Calculated properties

the VTaB₃ (001) surface (#63) (9.1 Å thick) was studied in HSE06 (remark: doubtful: it includes the strain energy of another functional's geometry), where its surface energy γ equals 3.4 J/m^2.
Within HSE06, the Ge₃Se₄ (110) surface (#12) (7.1 Å thick) (remark: doubtful: it includes the strain energy of another functional's geometry) is found to have a surface energy γ of 0.1 J/m^2.
Within N12, the (101) surface of RuPt5Pd4 (P4/mmm) (10.8 Å film) (remark: doubtful: it includes the strain energy of another functional's geometry) is found to have a surface energy γ of 2.1 J/m^2.
Within HSE06, the Pt₄MoW (110) surface (#123) (5.8 Å thick) (remark: doubtful: it includes the strain energy of another functional's geometry) is found to have a surface energy γ of 2.7 J/m^2.
the Al₂SiSe (110) surface (#122) (8.0 Å thick) was studied in r2SCAN+D3(BJ) (remark: doubtful: it includes the strain energy of another functional's geometry), where its surface energy γ equals 0.9 J/m^2.
Within HISS, the Ag₂BaSiSe₂Te₂ (110) surface (#42) (10.9 Å thick) (remark: doubtful: it includes the strain energy of another functional's geometry) is found to have a surface energy γ of 0.2 J/m^2.
Within r2SCAN+SOC, the GaAu (112̄0) surface (#194) (3.8 Å thick) (remark: doubtful: it includes the strain energy of another functional's geometry) is found to have a surface energy γ of 0.9 J/m^2.
Within PBEsol, the (101) surface of Rb2OsCl4Br2 (I4/mmm) (11.6 Å film) is found to have a surface energy γ of 0.1 J/m^2.
The (001) surface of IrBiTe (P213) (6.5 Å film) was studied in HSE06 (remark: doubtful: it includes the strain energy of another functional's geometry), where its surface energy γ equals 0.9 J/m^2.
The (110) surface of V2Pt3 (I4/mmm) (5.7 Å film) was studied in MACE-MPA-0 (machine-learned potential), where its surface energy γ equals 2.3 J/m^2.
the AlMg₃Sr₄ (110) surface (#123) (8.6 Å thick) was studied in r2SCAN, where its surface energy γ equals 0.6 J/m^2.
the CuLuO₂ (112̄0) surface (#166) (3.4 Å thick) was studied in r2SCAN, where its surface energy γ equals 1.0 J/m^2.
the MoTiN₂ (101̄0) surface (#164) (7.4 Å thick) was studied in LDA (remark: doubtful: it includes the strain energy of another functional's geometry), where its surface energy γ equals 2.5 J/m^2.
Within r2SCAN+SOC, the (100) surface of NbPt2 (Immm) (4.2 Å film) is found to have a surface energy γ of 2.4 J/m^2.
Within HSE06, the RbCsHCl (112̄0) surface (#160) (9.1 Å thick) is found to have a surface energy γ of 0.2 J/m^2.
Within r2SCAN, the (100) surface of CaTi2Ga4 (I4/mmm) (10.2 Å film) is found to have a surface energy γ of 1.5 J/m^2.
Within r2SCAN+rVV10, the AlB2-type CrB₂ (112̄0) surface (4.4 Å thick) (remark: doubtful: it includes the strain energy of another functional's geometry) is found to have a surface energy γ of 3.2 J/m^2.
the ScLa₂Te₂S₂ (100) surface (#139) (9.5 Å thick) was studied in LDA (remark: doubtful: it includes the strain energy of another functional's geometry), where its surface energy γ equals 0.6 J/m^2.
Within PBEsol, the PtLa (100) surface (#63) (3.9 Å thick) is found to have a surface energy γ of 1.0 J/m^2.
the Bi₂PdY₆ (101̄0) surface (#189) (7.2 Å thick) was studied in r2SCAN, where its surface energy γ equals 0.9 J/m^2.
Within optB88-vdW, the In₄Ag (110) surface (#87) (9.8 Å thick) (remark: doubtful: it includes the strain energy of another functional's geometry) is found to have a surface energy γ of 0.4 J/m^2.
Within PBEsol, the (110) surface of TiNb2Ru3 (P4/mmm) (6.4 Å film) is found to have a surface energy γ of 2.6 J/m^2.
Within r2SCAN+SOC, the RuTiP (101̄0) surface (#189) (5.4 Å thick) (remark: doubtful: it includes the strain energy of another functional's geometry) is found to have a surface energy γ of 2.5 J/m^2.
the AlCaAsO (112̄0) surface (#186) (3.9 Å thick) was studied in r2SCAN+D3(BJ), where its surface energy γ equals 1.0 J/m^2.
Within SevenNet-0 (machine-learned potential), the AuPdLaCa (110) surface (#216) (7.6 Å thick) is found to have a surface energy γ of 0.5 J/m^2.
the Al₂Cu₄Ag (100) surface (#139) (4.5 Å thick) was studied in PBEsol, where its surface energy γ equals 1.7 J/m^2.
the AgSbS₂ (100) surface (#13) (9.8 Å thick) was studied in HSE06, where its surface energy γ equals 0.1 J/m^2.
the CoPSe (100) surface (#14) (16.6 Å thick) was studied in PBEsol, where its surface energy γ equals 0.7 J/m^2.
Within BEEF-vdW, the Ga₄Zn₂Ag₅ (110) surface (#12) (9.0 Å thick) (remark: doubtful: it includes the strain energy of another functional's geometry) is found to have a surface energy γ of 0.6 J/m^2.
the CuMoTi₆ (100) surface (#139) (4.3 Å thick) was studied in MACE-MPA-0 (machine-learned potential), where its surface energy γ equals 1.6 J/m^2.
Within r2SCAN, the rhombohedral SmOF (0001) surface (6.4 Å thick) (remark: doubtful: the cells may be in different spin or electronic states, so their differences needn't come from the stated change) is found to have a surface energy γ of 1.0 J/m^2.
the Bi₂SrLi₄ (101̄0) surface (#166) (4.1 Å thick) was studied in rev-vdW-DF2 (remark: doubtful: it includes the strain energy of another functional's geometry), where its surface energy γ equals 0.7 J/m^2.